Rb2PdF6 [Fm-3m], (111) surface, 9.9 Å film / HSE06 / CBM depth below vacuum 3.82 eV
Mg$_3$ZnN [Pm$\bar{3}$m, no. 221] / PBEsol / max. Γ phonon freq. (computed cell) 505.2 cm⁻¹ / Hill-averaged Poisson ratio 0.217 / longitudinal sound speed in the polycrystalline material 6.619 km/s / transverse acoustic velocity v$_T$ in polycrystalline form 3.978 km/s / elastic Debye temperature θ$_D$ 527.0 K
KNaPdSe$_2$ [Cmc2$_1$, no. 36], Fe substituting for Pd, 1 in every 6 substituted / r2SCAN+rVV10 / total spin moment per cell 4 μB / largest on-site spin moment 3.462 μB
Ti$_6$GaC [R$\bar{3}$, no. 148], P substituting for C, 1 in every 4 substituted / r2SCAN+SOC / D(E) averaged from about 0.4 eV below to about 0.4 eV above E$_F$ 0.961 states/eV per atom